First-principles data

formula & theory & remark & result \\
\hline
Ag_S in free-standing monolayer 2H-MoS$_2$ & rev-vdW-DF2 & a lower bound, as the guest's own compounds aren't counted; not checked against measurements & neutral defect formation energy (Mo-rich, Ag from fcc Ag) 2.00 eV; neutral defect formation energy (S-rich, Ag from fcc Ag) 3.34 eV \\
a vacancy of Se in free-standing monolayer WSe2 (2H) under 4% biaxial tension & rev-vdW-DF2 & not checked against measurements & ΔH$_f$ (neutral, Δμ_Se = 0, bulk Se reference) 3.35 eV; formation energy of the neutral defect under W-rich conditions 2.68 eV; formation energy of the neutral defect under Se-rich conditions 3.35 eV \\